Calculated properties

compound, case, functional, remark, result
free-standing monolayer 1T-PtSe2 with one Pt vacancy and one adsorbed Co atom, -, rev-vdW-DF2 on r²SCAN+rVV10 geometries, the same calculation in r2SCAN+rVV10 missed its lab check; may not be converged, penetration transition-state energy vs. free atom -2.17 eV; energy of the penetration transition state referenced to the adatom on the pristine sheet 0.14 eV
an adatom of O on free-standing monolayer 1T-ZrS2, -, dielectric-dependent range-separated hybrid r²SCAN, the defect holds the carrier little better than the perfect sheet does; the same atoms are lower as another defect; an unsure charge correction; a charge is only barely stable; such values missed their lab check, trap level Et − Ev (+2/+1) 0.32 eV; trap depth Ec − Et (+2/+1) 2.54 eV; defect level ε(+2/+1) with respect to the vacuum level -7.18 eV
"methylated a-SiO2 representing SiOCH, with surface densities of 2.8 nm⁻² for Si-CH3 and 1.4 nm⁻² for OH", "reaction O-[C3H9Si]* + TiBr4 → O-TiBr3* + [C3H9Si]Br at a full inhibitor layer of (dimethylamino)trimethylsilane (bound by SiMe3(NMe2) + H* → SiC3H9* + C2H7N; 0.7 per nm²), 1.45 nm² cell, gas at 10 Pa", transition-state theory on HSE06-D3(BJ)//r²SCAN+rVV10, not checked against measurements; one patch of a glass that a learned potential made; the slab may have a lower form; with estimated vibrations, "log10 of the net rate per site in s⁻¹ at 250 °C, ignoring competing reactions -11.9; log10 of the net rate per site in s⁻¹ at 400 °C, ignoring competing reactions -9.3; log10 of the net rate per site in s⁻¹ at 550 °C, ignoring competing reactions -7.5"
"amorphous multicomponent oxide with In, Ga and Zn cations in a mole ratio of 2:2:1", "O atom (bonded to 3 In; to 3 In and 1 Zn without the defect; 3.91 Å from the defect) at interstitial H (charge +1; as a hydroxyl; nearest metals Zn at 2.5 Å, Zn at 2.7 Å, Ga at 2.8 Å, In at 2.8 Å and In at 2.9 Å)", LAK on r²SCAN geometries, such values missed their lab check; a learned potential made the glass, C_Q(¹⁷O) 4.44 MHz